[rev-vdW-DF2] clean GaN(10-10), ordered monolayer of the thiol C18H38S (R-SH → RS* + H*, R = octadecyl, H* on a surface anion), 3.04 × 10¹⁴ molecules/cm², 1 per cell: no. of gauche bonds in tails = 0 per cell, average number of bonds between adsorbate and surface, N_b = 1 per molecule, S_ads–Ga_surf bond distance = 2.25 Å
[a mean-field microkinetic model on r²SCAN+rVV10//rev-vdW-DF2 (worse than guessing on published processes)] thermal ALD of RuAl on Al-terminated RuAl(100) from RuCp2, then Al(CH3)3, then H2, doses: 10 Pa for 2 s then 100 Pa for 10 s then 100 Pa for 10 s, with 5 s purges (remark: this model missed its lab check; the model has no sink for the precursor's carbon, so any that stays limits growth; no growth of RuAl, with solid C favoured; that may be false, as this functional puts deposition too far uphill): net Al loading per cycle at T = 100 °C = 0.00 atoms/nm², net Ru loading per cycle at T = 100 °C = 0.00 atoms/nm²
[r²SCAN+rVV10] one Ru atom on free-standing monolayer 1H-MoS2 with O in place of both S atoms of one column, where it lands: net Bader charge of Ru = 0.51 e, atomic moment of ruthenium by Hirshfeld analysis = 1.50 μ_B, total magnetic moment = 2 μ_B, d_min(Ru–O) = 2.19 Å, d_min(Ru–S) = 2.24 Å, d_min(Ru–Mo) = 2.61 Å
[rev-vdW-DF2] substitutional Ge on the Mo site in freestanding 2H-MoTe2 monolayer (remark: such values missed their lab check): charge-state transition level (0/+1) referenced to the VBM = -0.08 eV, charge-state transition level (0/+1) under the CBM = 1.19 eV, position of the +1/0 defect transition level relative to E_vac = -5.16 eV, charge-state transition level (-1/0) referenced to the VBM = 0.62 eV, charge-state transition level (-1/0) under the CBM = 0.49 eV, position of the 0/-1 defect transition level relative to E_vac = -4.46 eV
[scalar-relativistic ωB97M-V] an isolated pair of neutral Sr and Sb atoms, lowest electronic state found, classical scattering by the repulsive part of the potential, by centre-of-mass energy (remark: not checked against measurements): transport cross section at 100 eV = 5.57 Å², transport cross section at 300 eV = 3.39 Å², transport cross section at 1000 eV = 1.86 Å², transport cross section at 3000 eV = 0.978 Å²
[r²SCAN+rVV10] GaI3 on clean Cu(111), associative (non-dissociative) adsorption at 1.14 nm⁻² (remark: partly dissociated, with a bond stretched by over 18%; at best metastable, as a reacted form is lower in r2SCAN+rVV10): shortest I(adsorbate)-Cu(surface) bond length = 2.73 Å, largest change in gallium-iodine bond length on adsorption = 0.530 Å
[r²SCAN ΔSCF on r²SCAN+rVV10 geometries] hydroxylated (-111) surface of monoclinic ZrO2 with 4.5 bridging OH groups per nm², N atom (in C12H33HfN4; bonded to 2 C and Hf, and to Zr of the surface) of reacted Hf(NEtMe)4 (turned into C12H33HfN4 (with H from the slab, on O and Zr)), coverage = 0.75/nm2 (remark: not checked against measurements; other products may be lower): E_B(N 1s) − E_B(N 1s of N bonded to 2 C and one Hf in gaseous TEMAH) = -0.23 eV, nitrogen 1s chemical shift (initial-state part only) vs. N bonded to 2 C and Hf in gas-phase tetrakis(ethylmethylamino)hafnium = 0.89 eV, screening part of the N 1s CLS (ref. N bonded to 2 C and Hf in TEMAH gas) = -1.12 eV
[HSE06 on r²SCAN geometries] C (Fd-3m), under (111)[11-2] shear, all other stress components relaxed (remark: the same calculation in r2SCAN missed its lab check): ideal shear strength (estimated at the r2SCAN peak strain) = 104.2 GPa
[rev-vdW-DF2] Br on S's site in free-standing monolayer GaS (remark: such values missed their lab check): charge-state transition level (0/+1) referenced to the VBM = 1.70 eV, charge-state transition level (0/+1) under the CBM = 0.73 eV, position of the +1/0 defect transition level relative to E_vac = -4.74 eV, charge-state transition level (-1/0) referenced to the VBM = 1.74 eV, charge-state transition level (-1/0) under the CBM = 0.68 eV, position of the 0/-1 defect transition level relative to E_vac = -4.70 eV
[optB88-vdW//r²SCAN+rVV10] clean ruthenium (0001) surface, reaction Ru(EtCp)2 → C14H17Ru* + H* (by C-H scission; Ru(EtCp)2 = bis(ethylcyclopentadienyl)ruthenium) at a full inhibitor layer of 3-hexyne (bound by hexyne → C6H9* + ½ H2; 3.2 per nm²), 1.57 nm² supercell (remark: not checked against measurements; an unconfirmed saddle): transition-state level, with the zero of energy at the separated reactants = 1.26 eV, activation barrier from the adsorbed state = 2.18 eV, shift of the transition-state energy by the inhibitor, inhibited less uninhibited surface, each at its best site = 2.94 eV
[r²SCAN+rVV10] Pb:Hf0.5Zr0.5O2 in the non-polar Pbcn phase, with Pb on 3.12% of cation sites and compensating V_O on 1.56% of O sites, fully relaxed, single Zr16Hf15PbO63 SQS (remark: not checked against measurements): smallest pseudocubic lattice constant = 4.977 Å, median of the three pseudocubic lattice parameters = 5.200 Å, longest edge of the pseudocubic cell = 5.657 Å
[r²SCAN+rVV10//rev-vdW-DF2] dissociation of Co(CH3N(CH3)CH2CHN(CH3)CH3)Cl2* into CoCl2* and CH3N(CH3)CH2CHN(CH3)CH3* on Al/Co-terminated CoAl(110) (remark: the same calculation in rev-vdW-DF2 missed its lab check; the energy of spin polarization is rev-vdW-DF2's; the barrier may be far too high, as the path may not begin at the reactant's lowest pose; the slab's lower magnetic state isn't used): barrier height from the adsorbed reactant to the transition state = 1.05 eV
[RPBE//r²SCAN+rVV10] Ge(001)-(2×1)-Cl surface, neutral C atom on Ge's site, 1.28 nm² surface cell (remark: r2SCAN+rVV10 missed its lab check): ΔE_seg (L9 → L6), <0 favourable = -0.03 eV
[RPBE] BH3 adsorbed on bare Rh(111), coverage 1.01 per nm², intact (remark: the same calculation in r2SCAN+rVV10 missed its lab check; counts from the monomer, though the vapour can be largely dimers): adsorption energy (negative if bound) = -2.12 eV
[HSE06 on r²SCAN geometries] a-InGaZnO (In:Ga:Zn = 2:1:1), In atom (neighbours O at 2.14, 2.19, 2.20, 2.22, 2.31 and 2.34 Å; nearest metal In at 3.30 Å; 4.3 Å from the defect) at an O vacancy (charge +1; the missing O was bonded to 3 In and 1 Zn; nearest metals In at 1.9 Å, Zn at 2.2 Å, In at 2.3 Å, In at 2.4 Å and Ga at 3.3 Å) (remark: not checked against measurements; a learned potential made the glass; this method's Ga and In couplings were 30 to 70% too small in two measured radicals; the isotropic part lacks core polarization; this form is never the stable one in HSE06): isotropic ¹¹⁵In HFCC = 83.0 MHz, principal hyperfine parameter A_ii of ¹¹⁵In (smallest in magnitude) = 80.0 MHz, ¹¹⁵In HFCC (intermediate-magnitude principal component) = 80.0 MHz, strongest principal hyperfine coupling to the indium-115 nucleus = 90.0 MHz
[r²SCAN] Al0.75Sc0.25N, layered hexagonal, buckling suppressed by constraint, Si dopant on 6.25% and compensating V_cation on 2.08% of cation sites, fully relaxed, single Al32Sc12Si3N48 SQS (remark: not checked against measurements): energy difference from the wurtzite phase, E − E_wurtzite = 147.0 meV per formula unit
[RPBE//r²SCAN+rVV10] fluorinated α-Al2O3(0001), with 15.3 F per nm², ligand transfer F* + AlCl(CH3)2 → Cl* + AlF(CH3)2, which hands Cl to a top Al atom (originally bonded to 3 O and 3 F; already with 1 Cl in place of as many F), 1.37 nm² cell (remark: r2SCAN+rVV10 missed its lab check on barriers; a lower path may exist; a surface atom is also pulled from its site): activation energy from the adsorbed state = 1.79 eV, relative energy of the transition state, with the separated reactants as zero = 2.05 eV, reverse reaction barrier with an intermediate as the initial state = 1.50 eV
[r²SCAN] AlSb (F-43m), intrinsic stacking fault on (111), p = 10×10²⁰ cm⁻³ (remark: not checked against measurements): planar fault energy = 25.6 mJ/m²
[transition-state theory on ωB97M-V//r²SCAN+rVV10 with a CCSD(T) cluster correction] H-terminated Si0.75Ge0.25(001)-(2×1) apart from the reaction site, pseudomorphically strained to Si (−1.0%), reaction Cl* + H* → HCl(g) (recombinative desorption) at the two atoms of one dimer (Si-Cl and Si-H), 2.36 nm² surface cell (remark: r2SCAN+rVV10 missed its lab check on barriers; one random arrangement of the alloy; the products lie above the transition state; the saddle may be that of another motion): log₁₀ of the first-order rate constant for barrier crossing at 400 °C, in s⁻¹ = -6.2, log₁₀ of the first-order rate constant for barrier crossing at 600 °C, in s⁻¹ = -1.4, log₁₀ of the first-order rate constant for barrier crossing at 800 °C, in s⁻¹ = 1.7, log₁₀ of the first-order rate constant for barrier crossing at 1000 °C, in s⁻¹ = 3.8
[scalar-relativistic PBE0] an isolated pair of neutral Mo and Xe atoms, lowest electronic state found, relative to the separate atoms (remark: not checked against measurements): energy relative to the separated atoms at R = 0.35 Å = 8652.5 eV, energy relative to the separated atoms at R = 0.4 Å = 5959.5 eV, energy relative to the separated atoms at R = 0.45 Å = 4295.4 eV, energy relative to the separated atoms at R = 0.5 Å = 3198.7 eV, energy relative to the separated atoms at R = 0.6 Å = 1838.2 eV, energy relative to the separated atoms at R = 0.7 Å = 1068.2 eV
[r²SCAN+rVV10 on rescaled r²SCAN geometries] ZrN (Fm-3m), F trapped at a vacancy of Zr, F next to 3 Zr and 4 N, including the vacancy's formation, F taken from F2 gas, removed Zr referred to the pure element (remark: not checked against measurements): solution energy without ZPE correction = 0.99 eV, impurity solution energy after r2SCAN zero-point correction = 1.03 eV
[LAK on r²SCAN geometries] amorphous Ga-Zn-O with Ga:Zn = 1:2, O atom (bonded to 2 Ga and 2 Zn at 1.92 to 2.24 Å), pristine, quenched model 1 (remark: such values missed their lab check; a learned potential made the glass): oxygen-17 quadrupolar coupling C_Q = -3.02 MHz
[r²SCAN] amorphous InGaZnO4, O atom (bonded to 2 Ga and 1 Zn; 3.58 Å from the defect) at an O vacancy holding one H (charge +1; as H on metal; the missing O was bonded to 1 In and 2 Ga; nearest metals Ga at 1.9 Å, Ga at 2.1 Å, In at 2.3 Å, Zn at 2.8 Å and Zn at 3.1 Å) (remark: such values missed their lab check; a learned potential made the glass; includes a lasting rearrangement of the glass): oxygen-17 quadrupolar coupling C_Q = 4.38 MHz, η_Q = 0.41
[B2GP-PLYP-D3(BJ)//ωB97X-D3(BJ)] gas-phase ion-pair formation e⁻ + B(iPr)Cl2 → B(iPr)Cl⁺ + Cl⁻ + e⁻ (remark: not checked against measurements): thermochemical threshold at 0 K = 8.06 eV